DFT results

[HSE06 on r2SCAN geometries] amorphous ternary oxide containing indium and gallium in a mole ratio of 3 to 1, In atom (bonded to 4 O; 2.87 Å from the defect) at an O vacancy (charge 0; the missing O was bonded to 2 In and 1 Ga; nearest metals Ga at 1.6 Å, In at 2.0 Å, In at 2.6 Å, In at 2.9 Å and In at 3.7 Å) (remark: such values missed their lab check, which had only other elements; a learned potential made the glass): ¹¹⁵In C_Q = -287 MHz